DFT results

1. Sn2MgO3 (Pmn21): r2SCAN meta-GGA energy of formation -1.69 eV per atom
2. La3CuSiSe7 (P6_3): HSE06 hybrid DFT (remark: doubtful: it includes the strain energy of another functional's geometry) energy of formation -1.68 eV per atom
3. Mg2Cd4Te3Se3 (P1): HSE06 hybrid DFT energy of formation -0.84 eV per atom
4. BiSb3Se2Te4 (Pm): rev-vdW-DF2 energy of formation -0.22 eV per atom
5. K2PdNiH6 (P-3m1): DFT-LDA (remark: doubtful: it includes the strain energy of another functional's geometry) energy of formation -0.34 eV per atom
6. V3Ga2 (P4/mbm): r2SCAN meta-GGA energy of formation -0.18 eV per atom
7. RaI2Br2 (P1): SCAN+rVV10 (remark: doubtful: it includes the strain energy of another functional's geometry) energy of formation -1.60 eV per atom
8. Hf2TiCrC4 (C2/m): r2SCAN meta-GGA energy of formation -0.74 eV per atom